Simulation summary

Calculations on N substituting for Si at an extrinsic stacking fault (ESF) on (111) in Si (Fd-3m, no. 227) (charge 0, with its carrier, as in a heavily doped crystal) with HSE06 on r2SCAN geometries (VASP) (remark: not checked against measurements; the cell has little or no gap) yield a segregation energy (on the site nearest the fault plane, negative if bound) of -0.057 eV and a segregation energy (on the lowest site near the fault, negative if bound) of -0.067 eV.
Calculations on a Si dopant on a Hf site next to an O vacancy in baddeleyite-type HfO₂ (on the O site with 3 Hf neighbours at a mean 2.08 Å, net spin 0 μB at charge -2 and 1 μB at charge -3, in a metastable form at charge -3) with HISS (remark: a lower electronic state was found; it has rearranged away from the named sites; one charge is never the lowest (negative U); the host also self-traps holes; such values missed their lab check) yield an emission width at 0 K (hole capture at charge -3) of 0.46 eV.